DFT results

At the optB88-vdW//rev-vdW-DF2 level, atomic hydrogen adsorbed on ZrAl₃(110) (D0_23 structure, Al termination) (1.47 nm² cell) (remark: not checked against measurements) shows a mean formation energy per adsorbate at 0.7 per nm², against H₂(g) of -0.28 eV, a mean formation energy per adsorbate at 4.1 per nm², against H₂(g) of -0.25 eV, a mean formation energy per adsorbate at 6.1 per nm², against H₂(g) of -0.22 eV, a mean formation energy per adsorbate at 8.2 per nm², against H₂(g) of -0.21 eV, a mean formation energy per adsorbate at 12.2 per nm², against H₂(g) of -0.13 eV and a mean formation energy per adsorbate at 20.4 per nm², against H₂(g) of -0.08 eV.
At the HSE level, the B(Si)-Cl(C) complex in 4H-SiC (4H polytype, charge -1, spin 1/2, on the hexagonal site of C and the quasi-cubic site of Si, about C1 symmetry, nucleus: B with 3 C at 1.65 Å, part of the defect, 3.91 Å from the atom with the most spin) (remark: in a test radical the isotropic part was over 25% off the all-electron value) shows a boron-11 hyperfine tensor eigenvalue closest to zero of 0.98 MHz, an intermediate-magnitude principal value of the ¹¹B hyperfine tensor of 1.07 MHz, a largest-magnitude principal value of A(¹¹B) of 2.06 MHz and a core spin-polarisation contribution to the ¹¹B Fermi contact term of -0.23 MHz.
At the HSE06//r2SCAN+rVV10 level, GaN(10-10):OH,H (one OH per top Ga, one H per top N) with 1.0 OH nm⁻² → Cl (0.99 nm² cell) shows a shift of the vacuum level from the unmodified surface, relative to the potential deep in the slab of 0.26 eV.
At the r2SCAN+rVV10 level, Pt_2 on Mo(110)-(2×1)-O (0.5 ML, threefold hollow sites) (lowest form found, including any reaction with the surface) (remark: this method missed its lab check; may include a change of the surface itself; it reacts with the surface, and a lower structure may well be missing) shows an energy gain per atom on clustering of isolated adatoms (positive if clustering is favorable) of 0.18 eV, a ΔE per atom relative to bulk metal of 0.25 eV and an Eb = (E_slab + n E_atom − E_cluster/slab)/n of 5.86 eV.
According to B2GP-PLYP-D3(BJ)//ωB97X-D3(BJ), the gas-phase dissociative electron attachment e⁻ + SbCl2(OSiMe3) → SbCl(OSiMe3) + Cl⁻ (remark: not checked against measurements) has a thermochemical onset at 0 K of -0.01 eV.
According to r2SCAN+rVV10 + harmonic transition-state theory on rescaled r2SCAN geometries and vibrations, H diffusing interstitially in NbB₂ (niobium boride) in P6/mmm (no tunneling, in the fastest direction, within the (001) plane) (remark: not checked against measurements; the real crystal is probably full of vacancies, unlike this ideal one; most of the impurity would be trapped at vacancies, so a measured diffusivity would be lower) has a base-10 logarithm of the diffusivity D (m²/s) at 100 °C of -12.0, a base-10 logarithm of the diffusivity D (m²/s) at 400 °C of -9.6, a base-10 logarithm of the diffusivity D (m²/s) at 800 °C of -8.5, an activation energy for diffusion from the Arrhenius slope at 400 °C of 0.40 eV and a common logarithm of the diffusion frequency factor D₀ in m²/s at 400 °C of -6.6.
At the ωB97M-V/SMD//B3LYP-D4 with no outer waters level, aqueous [NbO(C10H13N2O8)(H2O)] (distorted pentagonal bipyramidal, singlet, ligand bound by 2 amine N and 3 carboxyl O, protonated at carboxyl O; ligand, in any protonation state: ethylenediaminetetraacetate) shows an E(HOMO) of -10.489 eV, a LUMO eigenvalue (state may have diffuse character) of 0.230 eV, an implicit solvation energy of -219.5 kJ mol⁻¹ and a net dipole moment of 12.72 D.
At the PBEsol on r2SCAN geometries level, Ni on Ti's site in Ti in P63/mmc (remark: not checked against measurements) shows a heat of solution of Ni from bulk nickel of -0.11 eV.
At the r2SCAN + Landauer transport level, Mn substituting for Al at the Σ9 (221)[1-10] symmetric tilt grain boundary in CsCl-type RuAl (1.25 solute atoms per nm²) (remark: this method missed its lab check on pure metals' clean boundaries; the solute hardly binds there; the solute's site lies off the boundary plane; what a magnetic solute adds depends strongly on the functional; may not be converged) shows a spin-up RA product of 1.92 fΩ m² and a RA_↓ of 1.92 fΩ m².
According to HISS, N on Si's site near the interface of SiO2 on Si(001) (model 2) (0.8 Å into the amorphous SiO2 from interface 1) (remark: one site in one model; one charge is only metastable; includes a wider rearrangement of the stack; its rebonding leaves an atom further out short of a bond; its depth differs with its charge; the same calculation in HSE06 missed its lab check) has a +1/0 trap level above the silicon valence band edge of 2.04 eV.
According to PBEsol on HSE06 geometries, the Rhᵢ defect in diamond cubic Si (charge +1, spin 1, about Td symmetry, nucleus: Si with 4 Si at 2.35 Å, 4.75 Å from the atom with the most spin, mean of 4 alike) (remark: not a gapped ground state in this method) has a Voronoi spin population of the atom of 0.003 electrons.
According to HSE, the V(O)-Hᵢ complex in zircon-type ZrSiO₄ (charge -2, spin 1/2, about C1 symmetry, nucleus: Zr with 1 H at 2.02 Å and 7 O at 2.11 to 2.33 Å, 3.15 Å from the atom with the most spin) has a Voronoi spin population of the atom of 0.195 electrons, a site-projected net spin of s character (PAW sphere) of 0.020 electrons, a p contribution to the site's PAW-sphere spin magnetisation of 0.003 electrons, a Nd↑ − Nd↓ in the atom's PAW sphere of 0.137 electrons and a f-projected spin magnetization within the atom's PAW sphere of 0.001 electrons.
According to HSE06 on r2SCAN geometries, an O atom (bonded to 3 Ga; 3.92 Å from the defect) at interstitial H (charge -1; as a hydroxyl; nearest metals Ga at 2.5 Å, Ga at 2.6 Å, Ga at 2.8 Å, Ga at 3.0 Å and Ga at 3.2 Å) in amorphous In-Ga oxide (In:Ga = 1:5) (remark: such values missed their lab check; a learned potential made the glass; metals trap two of the electrons, and in HSE06 such forms are almost never as stable as charge +1; includes a lasting rearrangement of the glass) has an oxygen-17 quadrupolar coupling C_Q of 3.42 MHz.
At the DD-PBE0 on HSE06 geometries level, the In(Sn)-Hᵢ complex in rutile SnO₂ in P4₂/mnm (charge +1, spin 1/2, about C1 symmetry, nucleus: Sn with 6 O at 2.05 to 2.08 Å, 4.8 Å from the atom with the most spin) shows a Voronoi spin population of the atom of 0.000 electrons.
At the GGA-PBEsol level, the band of the O-H stretch of OH bonded to Al (one mode per cell) at the reacting site before the step O-H* + SiMe3(NMe2) → O-SiMe3* + HNMe2 on α-Al₂O₃(1-102) (hydroxylated, terminal OH: 4.1 nm⁻², bridging OH: 4.1 nm⁻²) (1.2 nm² cell) (remark: not checked against measurements; rough, from few k-points) shows an IR intensity per cell summed over both in-plane directions of 6.9 km/mol.
According to GGA-PBEsol, the band of the bend of OH bonded to Ga and In (the 5th highest in wavenumber of 5 such; one mode per cell) at the reacting site after the step O-SiH2(NEt2)* + H2O → O-SiH2(OH)* + HNEt2 (earlier: SiH2(NEt2)2 binds at O-H and loses NEt2 as HNEt2) on a-InGaZnO₄ with 6.9 surface OH sites per nm² (1.2 nm² cell) (remark: not checked against measurements; one small patch, and a learned potential made the glass; the product may have lower forms) has a surface-normal component of the infrared intensity per cell of 16 km/mol.
At the HSE06 on r2SCAN+rVV10 geometries level, wurtzite Zn0.67Mg0.33O with Al on 8.33% of the cation sites and compensating vacancies on 4.17% of the cation sites (stress-free, one quasi-random Zn26Mg16Al4O48 cell, lowest unconstrained path found for polarization reversal in 48 formula units) shows a calculated VBM–CBM gap (at the transition state) of 3.02 eV.
According to LAK on r2SCAN geometries, an O atom (bonded to 2 In and 2 Zn; to 2 In and 1 Zn without the defect; 2.70 Å from the defect) at an O vacancy holding one H (charge -1; as H on metal; the missing O was bonded to 3 In; nearest metals In at 1.7 Å, In at 1.9 Å, In at 2.2 Å, In at 3.3 Å and In at 3.7 Å) in amorphous oxide of In and Zn in the atomic ratio 2:1 (remark: such values missed their lab check; a learned potential made the glass; it may ionize in a larger cell; metals trap two of the electrons, and in HSE06 such forms are almost never as stable as charge +1) has an oxygen-17 quadrupolar coupling C_Q of -2.36 MHz.
According to r2SCAN+rVV10, the reaction Sn-O-H* + ZnEt2 → Sn-O-ZnEt* + C2H6 (next cycle's ligand exchange; following O-H* + SnCl4 → O-SnCl3* + HCl and then O-SnCl3* + H2O → O-SnCl2(OH)* + HCl and then O-SnCl2(OH)* + H2O → O-SnCl(OH)2* + HCl and then O-SnCl(OH)2* + H2O → O-Sn(OH)3* + HCl; the grafted Sn is bonded to one O and one OH of the surface) on (101) face of α-cristobalite (SiO₂) bearing 4.9 single silanols (≡Si–OH) per square nanometre (1.63 nm² cell) (remark: the starting surface has a lower form) has a saddle-point distance R(H···C) of the bond formed in the reaction of 1.42 Å, a saddle-point distance R(Zn···O) of the bond formed in the reaction of 2.63 Å, a TS bond length of the scissile O-H bond of 1.26 Å, a TS bond length of the scissile Zn-C bond of 2.10 Å and a lower bound for the imaginary frequency ν‡ at the saddle point of 1135 cm-1.
According to RPBE//rev-vdW-DF2, elementary dissociation Al(CH₃CH(CH₂)CH₃)2* → Al(CH₃CH(CH₂)CH₃)* + CH₃CH(CH₂)CH₃* on NiAl(100) terminated by Al (remark: the saddle has no imaginary mode on a rigid slab; the barrier may be too low, as DFT didn't follow the whole path) has a transition-state energy relative to the adsorbed reactant of 0.10 eV.
At the PBEsol ΔSCF on r2SCAN+rVV10 geometries level, a C atom (in C5H7O2; bonded to O and 2 C; one of 2 alike) of reacted acetylacetone (enol) (split into C5H7O2 (on In) and H (on O)) on pristine bixbyite-type In₂O₃(111) (coverage 0.56 per nm²) (remark: not checked against measurements; other products may be lower; less sure, as electrons probably drifted into a level that the hole pulls down) shows a C 1s XPS binding-energy shift w.r.t. C bonded to O and 2 C in gas-phase 2,4-pentanedione (Hacac), bond lengths C-O 1.25 Å and C-C 1.43 to 1.50 Å of -0.72 eV.
According to PBEsol + dilute-defect thermodynamics, one extra Ta atom in Ta₂Si (tantalum silicide) in I4/mcm (having taken the site of one Si, which it pushed off) (remark: not checked against measurements) has an effective defect formation energy in the stoichiometric compound at low temperature of 7.36 eV.
At the HSE level, an O vacancy with added 2 F near the interface of SiO2 on the polar faces of 4H-SiC (5.0 Å into the amorphous SiO2 from interface 1, the Si face, (0001), of 4H-SiC against SiO2) (remark: one site in one model; shallow levels aren't counted) shows an energetically favoured defect charge q throughout the energy gap of 4H-SiC of 0.00 e.
According to GGA-PBEsol, the band of the Si-H stretch of SiH bonded to three Ir (one mode per cell) at the reacting site after the step SiH3* → SiH2* + H* (earlier: SiH4 dissociates at its bond to H) on bare Ir(111) (1.0 nm² cell) (remark: such values missed their lab check in r2SCAN+rVV10; one H had left the Si atom beforehand, which the equation doesn't show; the product may have lower forms) has a ν̃_harm of 2151 cm-1.
At the r²SCAN level, an O atom (bonded to 4 In; to 3 In without the defect; 3.42 Å from the defect) at interstitial H (charge -1; as H on metal; nearest metals In at 1.9 Å, In at 1.9 Å, In at 2.4 Å, In at 3.1 Å and In at 3.2 Å) in amorphous oxide of In and Ga in the atomic ratio 3:1 (remark: such values missed their lab check; a learned potential made the glass; usually not the lowest form at this charge) shows an oxygen-17 quadrupolar coupling C_Q of 3.40 MHz and an EFG asymmetry parameter η of 0.74.
According to r²SCAN, a Ga atom (bonded to 5 O at 1.84 to 2.04 Å) in amorphous In-Ga-Zn-O (In:Ga:Zn = 1:2:1) (defect-free, quenched sample 5) (remark: such values missed their lab check; a learned potential made the glass) has a ⁷¹Ga quadrupolar coupling constant C_Q of -15.7 MHz and an EFG asymmetry parameter η of 0.23.
According to r²SCAN, the (001) facet of BaTiO₃ (barium titanium oxide) in P4mm (tetragonal perovskite structure, 16.5 Å slab, with a stepped cut in a cell of 7.94 × 7.94 Å, on one of the slab's two faces, for the Ba atom 0.09 Å below the outermost atom) (remark: in r2SCAN the structure is unstable, or nearly so, even before it's strained; may depend on the slab's thickness) has a q_Bader of 1.54 e and a nearest Ba–O separation of 2.697 Å.
According to RPBE//rev-vdW-DF2, the reaction Al(CH3)2Cl* → Al(CH3)Cl* + CH3* on Al-terminated γ-TiAl(110) precovered with 4.4 N(CH3)2 per nm² (1.37 nm² cell) has a TS energy vs. gas-phase reactant of 2.79 eV.
According to RPBE on r2SCAN geometries, V impurity in RhSi (rhodium silicide) in Pnma (rich limits set by the pure elements or spontaneous vacancies, ignoring other compounds) (remark: the same calculation in r2SCAN missed its lab check; this route is in doubt) has an equilibrium activation energy for diffusion by the Rh vacancy mechanism, relative to its most stable site (Rh-rich limit) of 6.15 eV and an equilibrium Ea for Rh-vacancy-assisted diffusion from the ground-state site, Si-rich of 3.61 eV.
At the HSE level, the Er(Sc) defect in ScAl₇N₈ (scandium aluminum nitride) in Cm (an ordered alloy) shows an emission linewidth at 300 K for electron capture by the +1 charge state of 0.59 eV.
At the LAK ΔSCF on r2SCAN geometries level, a Ga atom (neighbours O at 1.90, 1.91, 1.97 and 2.05 Å; H at 1.57 Å; nearest metal Ga at 3.04 Å; 1.57 Å from the defect) at interstitial H (charge -1; as H on metal; nearest metals Ga at 1.6 Å, Ga at 2.5 Å, Ga at 3.0 Å, Ga at 3.2 Å and Ga at 3.3 Å) in amorphous form of Ga₂O₃ (remark: not checked against measurements; a learned potential made the glass; usually not the lowest form at this charge; includes a lasting rearrangement of the glass; without the cell's charged background, about 0.2 eV higher per unit of positive charge) shows an EB(Ga 2p) − ⟨EB(Ga 2p, defect-free film)⟩ of -0.66 eV.
At the r2SCAN+rVV10 level, a surface Co atom (bonded to 9 Co, and to F of the adsorbate; level with the adsorbate-free surface's top heavy atom; one of 7 alike) beside the adsorbed product of the step WF6 → WF5* + F* on pristine cobalt (0001) substrate (coverage 1.19 per nm²) (remark: the product may have lower forms) shows a d_min(Co–Co) of 2.41 Å, a maximum bond distance r_max(Co–Co) of 2.57 Å and a distance from surface Co to the bonded F atom of the adsorbate of 2.03 Å.